{"formula": "Nb2WSeS5", "sg": "Cm", "xc": "r2SCAN+D3(BJ)", "remark": "doubtful: the cell and its end members may not have kept one structure", "excess enthalpy over a mechanical mixture of C2/m Nb2WSe6 and C2/m Nb2WS6 [meV/atom]": 2.980}